Calculated properties

We ran PBEsol at r2SCAN's lattice on a substitutional Ge dopant next to a substitutional B dopant in diamond cubic Si (charge -1, C3v symmetry, local vibrational mode: the 2nd highest of 2) and found that its harmonic wavenumber (64-site cell, one k-point) is 548 cm-1.
When interstitial H next to a N atom occupying an O lattice site in alpha-quartz SiO₂ (P3₂21, No. 154) (charge 0, C1 symmetry, local vibrational mode: the 2nd highest of 3, a bend or wag of H across its bond to N) is calculated with PBEsol at r2SCAN's lattice (remark: may lie within the host's longitudinal optical band), the harmonic wavenumber is 1214 cm-1.